LDA run on 4-layer stack of H-MoTe2 in AbA BcB CaC AbA stacking, stacking read from the bottom up, capitals denote anions, electrostatically doped in a symmetric double-gate geometry, carrier temperature 300 K, ions clamped (remark: not checked against measurements) finished: share of the carriers on layer 1 from the bottom with 3×10¹³ holes per cm² = 0.12, share of the carriers on layer 2 from the bottom with 3×10¹³ holes per cm² = 0.19, share of the carriers on layer 3 from the bottom with 3×10¹³ holes per cm² = 0.33, share of the carriers on layer 4 from the bottom with 3×10¹³ holes per cm² = 0.37, share of the carriers on layer 1 from the bottom with 1×10¹³ holes per cm² = 0.04, share of the carriers on layer 2 from the bottom with 1×10¹³ holes per cm² = 0.13
r2SCAN+rVV10 run on two-layer InSe in parallel orientation (lower layer AbbA, upper layer BccB), stacking read from the bottom up, capitals denote anions, electrostatically doped in a symmetric double-gate geometry, carrier temperature 300 K, ions clamped (remark: not checked against measurements) finished: share of the carriers on layer 1 from the bottom with 3×10¹³ holes per cm² = 0.50, share of the carriers on layer 2 from the bottom with 3×10¹³ holes per cm² = 0.50, share of the carriers on layer 1 from the bottom with 1×10¹³ holes per cm² = 0.50, share of the carriers on layer 2 from the bottom with 1×10¹³ holes per cm² = 0.50, share of the carriers on layer 1 from the bottom with 0.3×10¹³ holes per cm² = 0.50, share of the carriers on layer 2 from the bottom with 0.3×10¹³ holes per cm² = 0.50